1. In₄Ag in I4/mmm, #139, (110)-oriented surface, 4.6 Å thick: GGA-PBEsol (remark: doubtful) mean density of states in a window of roughly ±0.2 eV centred on EF 0.547 states/eV per atom
2. NbTi2SiC4 in P3m1, B substituting for C (next to 3 Si and 1 Ti), 1 in 16: MACE-MPA-0 (machine-learned potential) substitution energy 1.31 eV
3. SnZrMg in P4/nmm, #129, (100)-oriented surface, 10.2 Å thick: HSE work function Φ 3.81 eV
4. Co₃Ti₅ in P6₃/mcm, #193, neutral titanium-on-cobalt antisite defect (Ti(Co)), in the cobalt-rich limit, using a cell of 32 atoms: r²SCAN+rVV10 E_f 1.79 eV
5. KCsSiH₆ in F4̄3m, #216, neutral native potassium interstitial (Kᵢ), vs. pure elements, 72 atoms/cell: MS1 (remark: doubtful: it includes the strain energy of another functional's geometry) E_f 1.20 eV
6. Al₂CrNb₃C₂ in P3m1, #156, neutral aluminum-on-niobium antisite defect (Al(Nb)) (site 3 of 3), vs. pure elements, 32 atoms/cell: MS2 (remark: doubtful: it includes the strain energy of another functional's geometry) E_f 1.49 eV
7. PdLi₂Br₆ in P3̄1m, #162, two-dimensional structure, 4 layers thick: HSEsol calculated direct gap Eg,dir 2.194 eV
8. AuRh₂Y₄ in R3̄m, #166, (101̄1)-oriented surface, 12.4 Å thick: optB88-vdW calculated VBM–CBM gap 0.00 eV
9. ordered W₀.₂₅Mo₀.₇₅ in Fm3̄m, #225, (110)-oriented surface, 4.4 Å thick: r²SCAN+SOC calculated VBM–CBM gap 0.00 eV
10. Al₂In₅PAs₆ in Imm2, #44, tin replacing indium (Sn(In)) (site 2 of 5), sublattice concentration 1/10: vdW-DF3-opt1 (remark: doubtful: it includes the strain energy of another functional's geometry) substitution energy 0.95 eV
11. CsCl-type ruthenium aluminide, Bi substitutional on Al, site fraction 1/16: HSE mean density of states in a window of roughly ±0.4 eV centred on EF 0.550 states/eV per atom
12. PdWNb₆ in I4/mmm, #139, (100)-oriented surface, 6.9 Å thick: GGA-PBEsol work function Φ 4.46 eV
13. Ir₂TbGe₂ in P4/nmm, #129: GGA-PBEsol lattice constant a 4.171 Å, cell length c 10.06 Å, density ρ 13.07 g/cm³, nearest-neighbor distance averaged over all atoms 2.580 Å, closest atom–atom distance 2.393 Å [experiment: a = 4.144, c = 10.222 Å]
14. KMnCl3 in P4/mbm, (100) surface, 6.9 Å film: BLYP (remark: not the ground state) total magnetic moment per atom 1.00 μB/atom
15. MoTa₃Si₂C₆ in P3m1, #156, boron replacing carbon (B(C)) (site 5 of 6), sublattice concentration 1/24: r²SCAN+SOC mean density of states in a window of roughly ±0.4 eV centred on EF 0.362 states/eV per atom
16. WMo in Cmme, (010) surface, 4.5 Å film: optB88-vdW mean density of states in a window of roughly ±0.2 eV centred on EF 1.005 states/eV per atom
17. beta-BiI, neutral iodine vacancy defect (Vac(I)) (site 2 of 2), 24-atom supercell: r²SCAN+D3(BJ) mean radial displacement of the defect's first coordination shell (positive outward) -0.279 Å, maximum host-atom displacement 0.354 Å
18. Ga₄NAs₃ in Amm2, #38: r²SCAN lattice constant a 3.814 Å, b 7.642 Å, cell length c 10.77 Å
19. Al₂NiFe in P4/mmm, #123, gold replacing nickel (Au(Ni)), sublattice concentration 1/8: HSE mean density of states in a window of roughly ±0.4 eV centred on EF 0.206 states/eV per atom
20. Ni₅Co₄Fe₃ in P2/m, #10, neutral iron-on-cobalt antisite defect (Fe(Co)) (next to 1 Co, 4 Fe and 7 Ni), 24-atom supercell: r²SCAN mean density of states in a window of roughly ±0.4 eV centred on EF 0.646 states/eV per atom, spin polarisation near the Fermi level -58.46 %, total spin moment ms of the cell 39.22 μB, maximum local spin moment 3.027 μB
21. AuPd₂Fe in P4/mmm, #123, (110)-oriented surface, 7.8 Å thick: HSE12s calculated VBM–CBM gap 0.00 eV
22. VNb₂C₂, slab cut parallel to the (001) plane, thickness ≈ 11 Å, indices referred to the ordered cell, Cr substituted for the outermost V: MS-B86bl work function Φ 3.63 eV
23. ordered Mg₀.₅Cd₀.₅S in Pmmn, #59, (010)-oriented surface, 10.6 Å thick: GGA-PBEsol E_vac − E_CBM 3.98 eV
24. Zn₆Ti in R3̄m, #166, neutral titanium-on-zinc antisite defect (Ti(Zn)) (next to 3 Ti and 8 Zn), in the zinc-rich limit, using a cell of 28 atoms: GGA-PBEsol E_f 1.61 eV